At the PET-MAD-S 1.6 (machine-learned potential) level, Cu3Au-type InMg3 shows a lowest zone-centre optic mode frequency (negative when imaginary) of 131.1 cm^-1.
According to DFT (r2SCAN), ordered CdS0.5Te0.5 in R3m has a lowest zone-centre optic mode frequency (negative when imaginary) of 33.24 cm^-1.
At the MACE-MPA-0 (machine-learned potential) level, SrLi9Co2 in P6/mmm shows a lowest zone-centre optic mode frequency (negative when imaginary) of 42.47 cm^-1.
According to PET-OMat-S (machine-learned potential), ZnHg2Te3 in C2 has a lowest zone-centre optic mode frequency (negative when imaginary) of 23.64 cm^-1.
According to DFT-PBEsol, ordered Hg0.5Zn0.5Te in P3m1 (uniaxial [0001] strain of +1%) has a lowest zone-centre optic mode frequency (negative when imaginary) of 23.17 cm^-1.
According to PET-MAD-S 1.6+D3(BJ) (machine-learned potential), ordered Ga0.5Al0.5Sb in R3m has a lowest zone-centre optic mode frequency (negative when imaginary) of 43.87 cm^-1.
According to DFT-PBE, Sn2Hg in Fm-3m has a lowest zone-centre optic mode frequency (negative when imaginary) of 60.37 cm^-1.
According to DFT (LDA), cesium hexachlorotellurate in Fm-3m (lattice fixed to that of Rb2TeCl6) has a lowest zone-centre optic mode frequency (negative when imaginary) of 62.02 cm^-1.